Calculated properties

Compound & Space group & Theory & Calculated band gap Eg [eV] & observed \\
\hline
BaCeO3 & R-3 & DFT-r2SCAN & 2.6 & BaCeO3 (Pnma): optical gap 3.1 eV (powder, onset of absorption edge, air-annealed, optical transmission) \\
KAcSn2O6 & I-42m & DFT-HSE06 & 3.2 & - \\
Li2SrAs2 & I4/mmm & DFT-HSE06 & 0.2 & - \\
hexagonal Na3P & P6_3/mmc & DD-RSH-CAM & 1.5 & - \\